When Cu(100) with subsurface interstitial Cl (1.7 Cl atoms/nm², lowest-energy site 2.15–4.3 Å below the surface) is calculated with rev-vdW-DF2 (remark: metastable, as a structure with a displaced host atom lies over 1 eV lower), the Cl local vibrational mode (LVM) frequency, lowest of three, host frozen is 257 cm⁻¹, the median of the three chlorine vibration frequencies in the rigid-lattice approximation is 259 cm⁻¹ and the highest of the three Cl normal-mode frequencies in a rigid host is 310 cm⁻¹.